We ran optB88-vdW on the (100) surface of Ag4ZnIn2 [C2/m] (11.6 Å film) and found that its work function is 4.17 eV.

When the (11-20) facet of tantalum nickel silicide TaNiSi [R-3m] (7.7 Å film) is calculated with r2SCAN meta-GGA, the work function is 4.40 eV.